Computed values

Compound, Symmetry, Case, Method, Result
α-ThSi2-type LaGe2(110), I41/amd, sites: 1, "RPA, on RPBE's structures", ΔE_H* (RPA) 0.12 eV
orthorhombic LaMg2Pd(001), Cmcm, -, "RPA, on RPBE's structures", ΔE_H* (RPA) -0.45 eV; RPA adsorption energy of CO -0.96 eV; atomic hydrogen adsorption energy minus CO adsorption energy within the random-phase approximation (RPA) 0.50 eV